Relaxed structures from a DFT study of an ordered monolayer of the phosphonic acid C11H25O4P (R-PO(OH)2 → RPO3H* + ½ H2, R = 11-hydroxyundecyl) on bare Pt(111)

They can include metastable forms, forms that only their symmetry keeps from distorting, and reference structures, such as a clean host or a free molecule. Many lattices were held, and may come from another functional. Learned potentials proposed many of the starting structures, and made any amorphous part.

A slab (11 C, 24 H, 4 O, 1 P and 12 Pt atoms), relaxed in rev-vdW-DF2 with the first 6 atoms held:
52
Lattice="-4.1634 2.4037 0 0 -4.8075 0 0 0 42" pbc="T T F"
Pt 0 -3.205 1
Pt -1.388 -0.801 1
Pt -2.776 1.603 1
Pt -2.776 -1.603 3.266
Pt 0 -1.603 3.266
Pt -1.388 0.801 3.266
Pt -4.147 -2.066 5.556
Pt -1.389 -2.067 5.61
Pt -2.792 0.336 5.556
Pt -2.756 -2.234 7.936
Pt -4.159 0.172 7.919
Pt -1.382 0.174 7.861
O -2.883 -2.298 10.143
O -3.989 0.156 10.051
H -1.933 -0.914 10.54
O -1.215 -0.22 10.698
P -3.912 1.53 10.721
H -2.495 0.838 12.469
C -3.511 1.266 12.46
H -0.484 -2.973 12.556
H -3.46 -2.555 12.955
C -0.338 -2.065 13.17
H -1.328 -1.575 13.229
H -3.042 -0.541 14.501
C -4.031 -0.047 14.572
H -1.012 0.527 14.701
H -3.864 0.867 15.174
C -0.836 -3.372 15.309
H -1.821 -2.873 15.394
H -3.526 -1.87 16.612
C -0.348 -3.776 16.699
H -1.491 -0.798 16.836
H -0.171 -2.867 17.305
C -1.312 0.111 17.442
H -2.297 0.61 17.531
H -3.996 1.616 18.739
C -0.818 -0.292 18.83
H -1.951 -2.126 18.968
H -0.64 -4.19 19.435
C -1.777 -1.216 19.575
H -2.764 -0.723 19.667
H -0.276 -2.078 20.873
C -1.279 -1.619 20.963
H -2.346 1.305 21.068
H -1.148 -0.715 21.585
C -2.211 -2.592 21.68
H -3.211 -2.134 21.79
H -0.657 -3.386 22.964
C -1.688 -3.001 23.051
O -2.446 0.732 23.641
H -1.661 -2.124 23.726
H -3.305 1.087 23.936

A slab (11 C, 24 H, 4 O, 1 P and 12 Pt atoms), relaxed in rev-vdW-DF2 with the first 6 atoms held:
52
Lattice="-4.1634 2.4037 0 0 -4.8075 0 0 0 42" pbc="T T F"
Pt 0 -3.205 1
Pt -1.388 -0.801 1
Pt -2.776 1.603 1
Pt -2.776 -1.603 3.266
Pt 0 -1.603 3.266
Pt -1.388 0.801 3.266
Pt -2.804 -0.011 5.544
Pt -0.038 0.008 5.533
Pt -1.4 -2.393 5.565
Pt -2.879 1.607 7.788
Pt -0.093 -3.195 7.877
Pt -1.484 -0.796 7.874
O -4.16 -0.968 10.016
O -1.477 -0.701 10.046
H -2.21 -2.235 10.464
P -1.15 -4.14 10.666
O -2.445 -3.194 10.673
C -0.755 0.365 12.402
H -3.971 2.205 12.397
H -2.069 -1.339 12.611
H -0.564 -3.461 12.873
C -1.836 -0.41 13.16
H -2.772 0.18 13.182
H -0.437 -1.299 14.547
C -1.407 -0.764 14.585
H -2.617 -2.545 14.731
H -1.218 0.162 15.162
C -2.422 -1.63 15.324
H -3.39 -1.095 15.38
H -0.999 -2.544 16.672
C -1.976 -2.024 16.731
H -3.157 0.978 16.856
H -1.794 -1.112 17.331
C -2.974 -2.919 17.46
H -3.95 -2.399 17.525
H -1.539 -3.836 18.796
C -2.519 -3.323 18.862
H -3.685 -0.329 18.975
H -2.342 -2.414 19.468
H -0.327 -1.314 19.65
C -3.51 0.578 19.585
H -2.076 -0.335 20.93
C -3.06 0.168 20.987
H -0.062 -4.061 21.066
H -2.903 1.069 21.607
C -4.061 -0.752 21.679
H -0.874 -2.646 21.761
H -2.645 -1.707 23.015
C -3.617 -1.18 23.064
O -0.473 -4.457 23.602
H -3.483 -0.291 23.712
H -0.141 -0.027 24.437

A slab (11 C, 24 H, 4 O, 1 P and 12 Pt atoms), relaxed in rev-vdW-DF2 with the first 6 atoms held:
52
Lattice="-4.1634 2.4037 0 0 -4.8075 0 0 0 42" pbc="T T F"
Pt 0 -3.205 1
Pt -1.388 -0.801 1
Pt -2.776 1.603 1
Pt -2.776 -1.603 3.266
Pt 0 -1.603 3.266
Pt -1.388 0.801 3.266
Pt -4.138 -2.039 5.572
Pt -1.387 -2.041 5.58
Pt -2.8 0.363 5.572
Pt -2.789 -2.206 7.926
Pt -4.152 0.21 7.93
Pt -1.379 0.201 7.864
O -2.67 -2.369 10.076
O -0.081 -2.164 10.12
H -2.552 0.127 10.51
P -1.432 -1.744 10.716
O -1.592 -0.145 10.673
H -1.416 -3.304 12.476
C -1.395 -2.201 12.463
H -3.42 0.425 12.679
H -2.333 -1.841 12.921
C -0.171 -1.686 13.224
H -0.177 -0.58 13.242
H -0.153 -3.341 14.609
C -0.103 -2.235 14.649
H -2.118 0.277 14.805
H -0.996 -1.914 15.22
C -3.003 0.579 15.397
H -2.956 1.684 15.466
H -2.969 -1.128 16.722
C -2.905 -0.025 16.797
H -0.749 0.047 16.929
H -3.781 0.286 17.397
C -1.624 0.351 17.536
H -1.561 -3.354 17.621
H -1.584 -1.375 18.838
C -1.518 -0.273 18.926
H -3.527 -2.613 19.048
H -2.391 0.031 19.534
H -0.165 -3.61 19.748
C -0.233 0.096 19.66
H -0.221 -1.63 20.965
C -0.12 -0.531 21.049
H -2.119 -2.938 21.128
C -2.969 -2.603 21.749
H -0.963 -0.192 21.678
H -2.873 -1.507 21.854
H -3.024 0.466 23.042
C -2.851 1.553 23.122
O -1.535 -3.119 23.692
H -3.618 1.965 23.806
H -1.417 -2.196 23.983

A slab (22 C, 48 H, 8 O, 2 P and 28 Pt atoms), relaxed in rev-vdW-DF2 with the first 14 atoms held:
108
Lattice="-9.7146 -2.4037 0 0 -4.8075 0 0 0 42" pbc="T T F"
Pt -6.939 -5.609 1
Pt -4.163 -5.609 1
Pt -8.327 -3.205 1
Pt -5.551 -3.205 1
Pt -2.776 -3.205 1
Pt 0 -3.205 1
Pt -1.388 -0.801 1
Pt -8.327 -6.41 3.266
Pt -6.939 -4.006 3.266
Pt -4.163 -4.006 3.266
Pt -1.388 -4.006 3.266
Pt -5.551 -1.603 3.266
Pt -2.776 -1.603 3.266
Pt 0 -1.603 3.266
Pt -9.685 -7.077 5.536
Pt -2.789 -4.682 5.515
Pt -4.189 -2.269 5.539
Pt -1.367 -2.28 5.52
Pt -8.343 -4.671 5.59
Pt -5.536 -4.667 5.574
Pt -6.945 -2.278 5.597
Pt -6.927 -5.187 7.847
Pt -2.751 -2.827 7.785
Pt -1.385 -0.433 7.776
Pt -9.713 -5.224 7.911
Pt -4.12 -5.193 7.887
Pt -8.316 -2.791 7.928
Pt -5.538 -2.762 7.914
O -3.781 -5.436 10.031
O -0.353 -3.133 9.993
O -8.446 -2.785 10.04
O -5.472 -2.629 10.146
H -5.9 -4.103 10.616
P -9.328 -6.601 10.829
P -4.932 -1.321 10.757
O -6.139 -5.061 10.884
H -1.156 -1.125 11.226
H -7.597 -5.46 11.505
O -8.413 -5.88 11.915
C -0.79 -0.295 11.859
H -1.652 -4.441 12.056
H -3.529 -2.351 12.331
C -4.417 -1.702 12.439
H -5.871 -3.279 12.791
H -4.072 -5.566 12.899
H -8.939 -3.758 12.918
C -0.155 -0.816 13.159
H -1.368 -2.6 13.3
C -5.481 -2.385 13.309
H -6.349 -1.716 13.452
H -9.582 -7.171 13.793
C -1.069 -1.753 13.947
H -2.006 -1.227 14.217
H -4 -3.415 14.5
C -4.908 -2.801 14.663
H -9.199 -5.242 14.938
H -6.232 -4.485 14.967
C -0.411 -2.297 15.215
H -4.567 -1.902 15.216
H -1.661 -4.058 15.383
C -5.893 -3.589 15.524
H -6.805 -2.983 15.7
H -0.087 -1.451 15.853
C -1.324 -3.22 16.024
H -2.243 -2.671 16.309
H -4.37 -4.601 16.683
C -5.295 -4.018 16.864
H -9.457 -6.735 16.994
H -6.544 -5.758 17.161
C -0.659 -3.778 17.28
H -4.979 -3.118 17.43
H -1.916 -0.729 17.499
C -6.257 -4.842 17.716
H -7.198 -4.272 17.858
H -0.311 -2.937 17.912
C -1.557 -4.692 18.119
H -2.463 -4.136 18.432
H -4.764 -5.808 18.968
H -9.629 -3.36 19.015
C -5.704 -5.235 19.088
C -0.823 -0.413 19.348
H -6.926 -2.191 19.352
H -5.437 -4.318 19.651
H -2.007 -2.202 19.739
C -6.722 -6.048 19.884
H -7.683 -5.496 19.879
H -0.448 -4.358 19.932
C -1.623 -1.322 20.289
H -2.51 -0.779 20.671
H -9.569 -4.708 21.046
C -6.36 -6.352 21.341
H -5.43 -2.144 21.392
C -0.722 -1.748 21.449
H -7.671 -3.257 21.541
H -8.441 -6.495 21.811
H -6.15 -5.403 21.873
H -0.306 -0.838 21.91
C -7.525 -2.27 22.015
H -1.687 -3.555 22.214
C -1.339 -2.57 22.572
H -2.217 -2.045 22.999
C -7.448 -2.44 23.531
O -0.37 -2.829 23.603
H -9.612 -4.383 23.825
H -6.739 -3.234 23.819
H -9.306 -6.811 24.007
H -7.104 -6.306 24.003
O -8.727 -2.809 24.084

A slab (22 C, 48 H, 8 O, 2 P and 28 Pt atoms), relaxed in rev-vdW-DF2 with the first 14 atoms held:
108
Lattice="-9.7146 -2.4037 0 0 -4.8075 0 0 0 42" pbc="T T F"
Pt -6.939 -5.609 1
Pt -4.163 -5.609 1
Pt -8.327 -3.205 1
Pt -5.551 -3.205 1
Pt -2.776 -3.205 1
Pt 0 -3.205 1
Pt -1.388 -0.801 1
Pt -8.327 -6.41 3.266
Pt -6.939 -4.006 3.266
Pt -4.163 -4.006 3.266
Pt -1.388 -4.006 3.266
Pt -5.551 -1.603 3.266
Pt -2.776 -1.603 3.266
Pt 0 -1.603 3.266
Pt -8.332 -4.432 5.533
Pt -1.387 -2.037 5.545
Pt -5.517 -4.429 5.569
Pt -2.769 -4.434 5.624
Pt -0.007 -4.435 5.588
Pt -6.953 -2.029 5.591
Pt -4.196 -2.03 5.569
Pt -6.955 -4.602 7.844
Pt -1.438 -4.637 7.949
Pt -8.307 -2.199 7.916
Pt -5.546 -2.185 7.939
Pt -2.789 -2.23 7.883
Pt -0.034 -2.218 7.86
Pt -4.171 -4.611 7.973
O -1.29 -4.859 10.117
O -4.156 -4.764 10.162
O -9.527 -4.512 10.218
O -8.405 -2.19 10.165
O -5.66 -2.083 10.165
H -8.629 -4.923 10.359
H -6.382 -3.586 10.53
P -9.657 -2.934 10.63
O -6.648 -4.553 10.691
P -5.337 -5.514 10.765
H -1.289 -2.358 12.236
C -9.692 -3.039 12.428
C -5.085 -5.776 12.542
H -4.198 -1.62 12.635
H -8.725 -3.488 12.72
H -6.533 -2.563 12.719
H -0.004 -4.425 12.853
C -1.149 -1.498 12.918
H -2.079 -0.909 12.852
H -4.831 -4.799 12.995
H -7.19 -5.772 13.076
C -6.303 -1.608 13.226
H -2.153 -3.787 14.078
C -0.941 -2.016 14.34
H -9.69 -4.962 14.394
H -3.028 -2.401 14.731
C -6.106 -1.875 14.723
H -7.409 -3.593 14.753
C -2.066 -2.944 14.791
H -5.176 -2.456 14.872
H -0.847 -1.169 15.046
H -8.216 -2.082 15.187
H -5.961 -5.727 15.265
C -7.277 -2.654 15.328
H -3.047 -5.291 15.933
C -1.885 -3.485 16.207
H -0.91 -4.007 16.282
H -3.979 -3.911 16.518
C -3.007 -4.431 16.629
H -8.313 -4.804 16.69
C -7.117 -3.009 16.809
H -1.826 -2.64 16.919
H -6.153 -3.533 16.958
H -9.221 -3.372 17.18
C -8.254 -3.895 17.322
H -7.056 -2.084 17.415
H -4.016 -1.946 17.795
C -2.872 -4.937 18.063
H -1.898 -0.645 18.181
H -4.974 -5.37 18.328
C -4 -1.072 18.475
H -9.264 -6.138 18.575
C -8.121 -4.316 18.786
H -2.837 -4.074 18.755
H -7.146 -4.818 18.941
H -0.508 -2.343 19.084
C -9.246 -5.249 19.235
H -8.101 -3.416 19.43
H -4.99 -3.402 19.616
C -3.897 -1.553 19.922
H -2.91 -2.03 20.081
H -5.99 -2.042 20.165
C -5.007 -2.533 20.299
H -0.549 -0.328 20.394
H -3.931 -5.491 20.603
C -9.14 -5.706 20.69
H -8.155 -6.189 20.85
H -1.521 -3.764 20.961
C -0.544 -4.269 21.081
H -9.168 -4.827 21.36
C -4.886 -3.037 21.731
H -3.872 -3.441 21.902
O -5.778 -4.132 22.02
H -6.693 -3.796 21.999
H -5.038 -2.207 22.445
C -0.421 -4.784 22.509
H -9.14 -2.83 22.669
O -1.359 -1.032 22.798
H -2.242 -0.636 22.916
H -0.527 -3.953 23.231

A slab (22 C, 48 H, 8 O, 2 P and 28 Pt atoms), relaxed in rev-vdW-DF2 with the first 14 atoms held:
108
Lattice="-9.7146 -2.4037 0 0 -4.8075 0 0 0 42" pbc="T T F"
Pt -6.939 -5.609 1
Pt -4.163 -5.609 1
Pt -8.327 -3.205 1
Pt -5.551 -3.205 1
Pt -2.776 -3.205 1
Pt 0 -3.205 1
Pt -1.388 -0.801 1
Pt -8.327 -6.41 3.266
Pt -6.939 -4.006 3.266
Pt -4.163 -4.006 3.266
Pt -1.388 -4.006 3.266
Pt -5.551 -1.603 3.266
Pt -2.776 -1.603 3.266
Pt 0 -1.603 3.266
Pt -8.336 -4.789 5.531
Pt -5.538 -4.813 5.505
Pt -6.955 -2.404 5.512
Pt -4.141 -2.396 5.544
Pt -2.758 -4.794 5.551
Pt -1.394 -2.398 5.599
Pt -0.004 -0.011 5.594
Pt -9.655 -5.587 7.849
Pt -6.941 -5.592 7.793
Pt -4.21 -5.61 7.79
Pt -5.564 -3.199 7.774
Pt -8.267 -3.182 7.937
Pt -2.743 -3.176 7.89
Pt -1.315 -0.78 7.905
O -4.177 -5.559 9.875
O -2.898 -3.352 10.018
O -1.577 -0.754 9.983
O -7.902 -3.235 10.261
P -2.879 -4.845 10.426
H -5.434 -6.041 10.513
H -8.293 -4.763 10.699
O -8.626 -5.685 10.976
O -6.149 -6.311 11.212
P -7.604 -2.059 11.192
C -3.039 -5.047 12.222
H -1.284 -1.511 12.208
H -3.9 -5.725 12.351
H -3.333 -4.074 12.651
H -6.463 -4.337 12.769
C -7.787 -2.614 12.905
C -1.8 -0.831 12.909
H -8.724 -3.19 12.969
H -1.088 -4.825 13.139
H -5.669 -2.848 13.287
C -6.593 -3.442 13.404
H -7.914 -6.515 13.525
H -2.851 -2.421 13.917
H -0.324 -2.752 14.11
C -2.15 -1.604 14.18
H -5.449 -5.591 14.75
C -6.744 -3.861 14.868
C -0.917 -2.193 14.862
H -2.699 -0.959 14.891
H -7.676 -4.443 14.996
H -4.625 -4.106 15.244
H -0.266 -1.368 15.211
C -5.561 -4.685 15.378
H -6.861 -2.956 15.498
H -1.857 -3.96 15.68
H -9.065 -6.577 15.999
C -1.239 -3.114 16.037
C -9.706 -6.054 16.737
H -4.462 -2.055 16.701
C -5.701 -5.096 16.845
H -1.866 -2.573 16.771
H -6.654 -5.643 16.981
H -9.104 -5.202 17.108
H -3.594 -5.415 17.231
C -4.549 -1.159 17.347
H -5.778 -4.188 17.475
H -0.88 -0.651 17.531
C -0.298 -4.593 17.901
H -8.097 -3.199 17.89
H -0.954 -4.076 18.626
H -3.488 -3.378 18.626
C -8.757 -2.685 18.618
C -4.704 -1.599 18.803
H -5.662 -2.14 18.925
H -8.179 -6.622 18.984
H -2.598 -1.945 19.158
C -3.557 -2.488 19.282
H -9.616 -4.502 19.418
H -4.778 -5.516 19.457
H -7.12 -4.623 19.78
C -9.05 -3.625 19.788
H -2.458 -4.713 20.512
C -7.779 -4.098 20.497
H 0 -0.718 20.516
C -3.692 -2.944 20.735
H -4.643 -3.494 20.864
H -7.208 -3.227 20.87
H -1.572 -3.272 21.059
C -2.522 -3.827 21.17
H -8.654 -5.908 21.304
H -3.758 -2.056 21.393
C -8.076 -5.031 21.656
O -6.818 -5.457 22.223
H -8.692 -4.511 22.416
C -2.642 -4.303 22.603
H -3.592 -4.855 22.744
H -6.997 -6.155 22.879
O -1.512 -5.161 22.883
H -2.645 -3.434 23.291
H -1.598 -0.691 23.793

A slab (22 C, 48 H, 8 O, 2 P and 28 Pt atoms), relaxed in rev-vdW-DF2 with the first 14 atoms held:
108
Lattice="-9.7146 -2.4037 0 0 -4.8075 0 0 0 42" pbc="T T F"
Pt -6.939 -5.609 1
Pt -4.163 -5.609 1
Pt -8.327 -3.205 1
Pt -5.551 -3.205 1
Pt -2.776 -3.205 1
Pt 0 -3.205 1
Pt -1.388 -0.801 1
Pt -8.327 -6.41 3.266
Pt -6.939 -4.006 3.266
Pt -4.163 -4.006 3.266
Pt -1.388 -4.006 3.266
Pt -5.551 -1.603 3.266
Pt -2.776 -1.603 3.266
Pt 0 -1.603 3.266
Pt -9.697 -6.921 5.534
Pt -1.399 -2.119 5.536
Pt -8.3 -4.512 5.564
Pt -5.565 -4.517 5.63
Pt -2.814 -4.521 5.556
Pt -6.948 -2.111 5.572
Pt -4.153 -2.111 5.574
Pt -1.389 -4.832 7.825
Pt -0.029 -2.396 7.836
Pt -8.345 -2.391 7.883
Pt -5.55 -2.406 7.881
Pt -2.754 -2.422 7.93
Pt -6.927 -4.805 7.967
Pt -4.159 -4.797 7.953
O -8.506 -2.348 9.971
O -7.105 -4.951 10.107
O -4.125 -4.798 10.153
O -2.442 -2.821 10.267
H -0.817 -2.851 10.534
P -8.271 -5.791 10.64
O -9.59 -4.888 10.591
H -4.631 -1.491 10.589
P -3.698 -3.486 10.843
O -4.905 -2.444 10.809
H -9.272 -3.101 12.231
C -7.973 -6.191 12.37
H -7.014 -1.931 12.384
H -2.574 -4.596 12.615
C -3.436 -3.903 12.588
H -4.94 -5.453 12.711
C -9.109 -7.06 12.918
H -7.844 -5.257 12.945
H -0.336 -4.073 12.913
H -3.127 -2.974 13.105
H -5.523 -3.858 13.188
C -4.657 -4.541 13.266
H -0.338 -2.156 14.086
C -8.857 -2.776 14.329
H -7.89 -3.317 14.358
C -4.41 -4.907 14.734
H -5.713 -1.82 14.732
H -1.229 -0.767 14.711
H -3.48 -5.505 14.81
C -0.263 -1.303 14.789
H -8.752 -6.741 15.039
H -6.507 -5.135 15.239
C -5.565 -5.711 15.337
H -4.232 -3.99 15.33
H -1.253 -3.635 15.94
C -0.098 -1.825 16.212
H -8.839 -4.75 16.308
H -2.197 -2.249 16.493
C -1.226 -2.766 16.627
H -6.552 -3.106 16.687
C -5.369 -6.109 16.802
H -4.401 -1.828 16.914
H -0.05 -0.971 16.916
H -7.465 -6.49 17.189
C -6.494 -2.2 17.321
H -5.293 -5.199 17.43
H -2.252 -5.077 17.788
C -1.115 -3.259 18.068
H -0.143 -3.772 18.208
H -3.221 -3.693 18.296
C -2.25 -4.2 18.464
H -7.49 -4.446 18.586
C -6.349 -2.621 18.785
H -1.095 -2.39 18.753
H -5.372 -3.121 18.935
H -8.449 -3.054 19.088
C -7.472 -3.553 19.241
H -6.327 -1.72 19.428
H -3.251 -1.723 19.588
C -2.175 -4.675 19.914
H -4.271 -5.174 20.105
H -1.19 -0.341 20.096
C -3.29 -0.852 20.267
H -8.49 -5.839 20.407
H -2.227 -3.804 20.592
C -7.368 -4.004 20.699
H -6.384 -4.488 20.864
H -9.466 -4.464 20.956
C -8.49 -4.968 21.088
H -7.397 -3.123 21.365
C -3.206 -1.35 21.703
H -5.02 -2.113 21.916
H -2.197 -1.752 21.904
O -4.105 -2.446 21.969
H -3.381 -5.325 22.41
C -8.383 -5.475 22.521
H -7.39 -5.927 22.694
O -9.327 -6.526 22.803
H -0.496 -3.723 22.9
H -8.494 -4.64 23.237

A slab (11 C, 24 H, 4 O, 1 P and 16 Pt atoms), relaxed in rev-vdW-DF2 with the first 8 atoms held:
56
Lattice="-5.5512 0 0 0 -4.8075 0 0 0 42" pbc="T T F"
Pt -2.776 -3.205 1
Pt 0 -3.205 1
Pt -4.163 -0.801 1
Pt -1.388 -0.801 1
Pt -4.163 -4.006 3.266
Pt -1.388 -4.006 3.266
Pt -2.776 -1.603 3.266
Pt 0 -1.603 3.266
Pt -4.057 -2.501 5.539
Pt -1.267 -2.466 5.548
Pt -2.663 -0.085 5.522
Pt -5.448 -0.073 5.619
Pt -2.445 -3.439 7.822
Pt -3.803 -1.032 7.839
Pt -5.183 -3.453 7.922
Pt -1.048 -1.038 7.92
O -5.055 -3.153 10.036
O -1.214 -1.169 10.109
H -1.665 -4.452 10.646
P -0.685 -2.477 10.748
O -1.895 -3.502 10.906
H -4.673 -0.231 11.791
H -3.618 -1.606 12.115
C -0.167 -2.043 12.416
C -4.521 -1.083 12.48
H -1.055 -1.595 12.898
H -5.509 -2.982 12.958
H -3.26 -3.562 13.399
H -2.206 -0.101 13.803
C -4.319 -0.579 13.912
C -3.153 -4.415 14.095
H -5.253 -0.083 14.248
H -4.188 -1.442 14.593
H -1.952 -2.094 15.081
C -3.04 -3.911 15.536
H -0.922 -3.464 15.502
H -3.985 -3.404 15.816
C -1.869 -2.956 15.77
H -2.953 -4.775 16.222
H -0.687 -0.635 16.727
H -5.212 -2.009 17.131
C -1.774 -2.443 17.208
C -0.597 -1.492 17.422
H -2.718 -1.925 17.468
H -1.698 -3.297 17.907
H -4.893 -4.003 18.296
H -3.87 -0.582 18.672
C -0.451 -0.966 18.853
C -4.785 -0.049 18.994
H -1.365 -0.418 19.153
H -0.37 -1.818 19.556
H -3.558 -2.681 19.93
C -4.557 -4.319 20.401
O -3.391 -3.477 20.47
H -5.456 -3.784 20.763
H -4.359 -0.335 21.107

A slab (11 C, 24 H, 4 O, 1 P and 16 Pt atoms), relaxed in rev-vdW-DF2 with the first 8 atoms held:
56
Lattice="-5.5512 0 0 0 -4.8075 0 0 0 42" pbc="T T F"
Pt -2.776 -3.205 1
Pt 0 -3.205 1
Pt -4.163 -0.801 1
Pt -1.388 -0.801 1
Pt -4.163 -4.006 3.266
Pt -1.388 -4.006 3.266
Pt -2.776 -1.603 3.266
Pt 0 -1.603 3.266
Pt -4.202 -2.455 5.524
Pt -2.805 -0.053 5.526
Pt -0.045 -0.03 5.548
Pt -1.407 -2.432 5.604
Pt -2.9 -3.325 7.818
Pt -4.265 -0.922 7.804
Pt -0.097 -3.331 7.907
Pt -1.526 -0.94 7.907
O -1.675 -0.64 10.015
O -5.52 -3.462 10.099
H -5.07 -1.94 10.637
P -0.498 -4.772 10.734
O -4.841 -0.989 10.896
H -2.064 -2.524 11.782
H -3.123 -3.9 12.085
C -1.027 -4.342 12.4
C -2.223 -3.382 12.462
H -0.141 -3.898 12.891
H -1.241 -0.476 12.936
H -3.488 -1.059 13.398
H -4.547 -2.41 13.772
C -2.436 -2.891 13.897
C -3.603 -1.921 14.082
H -1.505 -2.401 14.247
H -2.574 -3.762 14.568
H -4.798 -4.41 15.09
C -3.732 -1.436 15.527
H -0.295 -0.974 15.46
H -2.788 -0.938 15.828
C -4.901 -0.479 15.759
H -3.832 -2.309 16.201
H -0.543 -2.984 16.737
H -1.585 -4.351 17.136
C -5.02 -4.804 17.205
C -0.641 -3.847 17.424
H -4.077 -4.31 17.507
H -5.123 -0.87 17.877
H -1.86 -1.532 18.341
H -2.885 -2.912 18.784
C -0.769 -3.338 18.861
C -1.949 -2.382 19.042
H -5.378 -2.828 19.149
H -0.88 -4.193 19.551
C -2.067 -1.837 20.459
H -3.943 -1.222 20.486
O -3.066 -0.805 20.573
H -1.123 -1.352 20.765
H -2.266 -2.657 21.173

A slab (11 C, 24 H, 4 O, 1 P and 16 Pt atoms), relaxed in rev-vdW-DF2 with the first 8 atoms held:
56
Lattice="2.7756 4.8075 0 -2.7756 4.8075 0 0 0 42" pbc="T T F"
Pt 0 1.603 1
Pt -1.388 4.006 1
Pt 1.388 4.006 1
Pt 0 6.41 1
Pt 0 3.205 3.266
Pt -1.388 5.609 3.266
Pt 1.388 5.609 3.266
Pt 0 8.012 3.266
Pt 1.388 2.41 5.541
Pt 2.766 4.805 5.537
Pt 1.371 7.212 5.543
Pt 0.01 4.818 5.576
Pt -0.03 1.603 7.801
Pt -1.421 4.003 7.816
Pt 1.35 4.014 7.896
Pt -0.031 6.401 7.91
O 1.518 3.999 10.004
O -0.042 6.502 10.039
H -0.153 1.652 10.412
P -0.992 7.485 10.753
O 0.406 1.963 11.17
H 0.795 8.151 12.084
H 1.674 5.092 12.331
C -0.254 7.908 12.336
H -0.234 6.998 12.961
C 1.864 4.286 13.058
H 0.883 3.984 13.467
H -1.771 4.985 13.755
H -0.595 2.078 13.99
C 2.767 4.818 14.175
C -0.501 1.32 14.791
H 0.109 8.858 14.964
H 1.256 5.987 15.207
H -1.327 6.771 15.472
H -0.091 3.941 15.7
C 0.427 1.846 15.888
C -0.024 3.174 16.496
H 0.516 1.087 16.69
H -1.052 3.063 16.895
H 1.926 3.792 17.205
H 0.383 5.768 17.436
C 0.9 3.675 17.608
C 0.448 4.997 18.229
H 0.974 2.901 18.396
H -0.575 4.885 18.637
H -0.364 0.745 18.962
H 0.912 7.599 19.06
C 1.372 5.497 19.341
C 0.955 6.865 19.885
H 1.381 4.759 20.166
H -0.066 6.792 20.307
H 0.165 2.603 20.561
C -0.867 2.584 20.95
O -1.143 3.944 21.336
H -2.046 3.978 21.704
H -0.874 1.92 21.837

A slab (11 C, 24 H, 4 O, 1 P and 16 Pt atoms), relaxed in rev-vdW-DF2 with the first 8 atoms held:
56
Lattice="-5.5512 0 0 0 -4.8075 0 0 0 42" pbc="T T F"
Pt -2.776 -3.205 1
Pt 0 -3.205 1
Pt -4.163 -0.801 1
Pt -1.388 -0.801 1
Pt -4.163 -4.006 3.266
Pt -1.388 -4.006 3.266
Pt -2.776 -1.603 3.266
Pt 0 -1.603 3.266
Pt -4.127 -2.45 5.527
Pt -5.526 -0.047 5.526
Pt -2.735 -0.024 5.549
Pt -1.373 -2.427 5.598
Pt -5.442 -3.306 7.817
Pt -4.077 -0.901 7.806
Pt -2.696 -3.306 7.913
Pt -1.267 -0.915 7.894
O -1.123 -0.649 9.986
O -2.793 -3.441 10.13
P -2.272 -4.764 10.737
H -3.266 -1.917 10.66
O -3.494 -0.966 10.916
H -5.308 -3.67 11.624
H -0.791 -2.432 12.334
C -1.654 -4.423 12.391
C -0.449 -3.472 12.462
H -1.385 -0.602 12.809
H -2.498 -4.047 12.994
H -3.756 -2.153 13.366
H -4.666 -4.578 13.731
C -5.268 -3.655 13.798
C -4.371 -2.494 14.223
H -5.007 -1.633 14.5
H -0.456 -3.837 14.603
H -2.815 -3.7 15.118
H -2.027 -1.279 15.065
C -3.469 -2.856 15.404
C -2.603 -1.704 15.912
H -4.095 -3.236 16.236
H -3.254 -0.888 16.277
H -0.962 -2.91 16.634
H -0.236 -0.497 16.718
C -1.633 -2.12 17.018
C -0.792 -0.963 17.557
H -2.197 -2.585 17.851
H -1.454 -0.176 17.962
H -4.692 -2.183 18.239
H -3.945 -4.582 18.292
C -5.348 -1.388 18.637
C -4.489 -0.228 19.142
H -0.348 -1.845 19.483
H -5.133 -4.242 19.561
H -2.843 -1.478 19.797
C -3.471 -0.653 20.183
O -2.657 -4.31 20.504
H -1.967 -4.589 21.133
H -3.983 -1.027 21.092
